* Ga₉In₂Zn₁₀Cu₃La₆ (space group P2), close pair: PBEsol (remark: doubtful: the average over energy may be far from the value at the Fermi level itself, and can even change the other way) density of states within about 0.4 eV of the Fermi energy 0.397 states/eV per atom
* Zn₂Hg₃MgTe₆ (space group P3m1), In_Hg (site 1 of 3), 1 in 9: PET-OMAD-S+D3(BJ) (machine-learned potential) ΔE_sub -0.3 eV
* Mg4Ag3 (space group R-3), neutral Ag vacancy, 28-atom cell, Ag-rich: LAK (remark: doubtful: it includes the strain energy of another functional's geometry) E_form 0.6 eV
* BiScSe (space group P4/nmm), Bi_Se⁰, 24-atom cell, from the pure elements: LDA (remark: doubtful: it includes the strain energy of another functional's geometry) E_form 1.7 eV